BaMnSiSe₄ (P2₁/m, no. 11) by r2SCAN+rVV10 → heat of formation -1.2 eV atom⁻¹